formula & system & functional & remark & result \\
\hline
F loss from SiH2F2* to give SiH2F* and F* on Si-terminated C49-TiSi2(021) (a axis shortest, b axis longest) & - & r2SCAN+rVV10//rev-vdW-DF2 & not checked against measurements & reaction energy (each species adsorbed separately) -0.74 eV \\
amorphous TiO2 with 4.1×10¹⁴ OH/cm² & reaction O-H* + HfI4 → O-HfI3* + HI, simulation cell cross-section 1.46 nm² & optB88-vdW//r2SCAN+rVV10 & not checked against measurements; one patch of a glass that a learned potential made & reaction energy (from the separated reactants to the adsorbed products) -1.78 eV; reaction energy (from the separated reactants to the separated products) -1.26 eV; desorption energy of the gaseous product 0.53 eV \\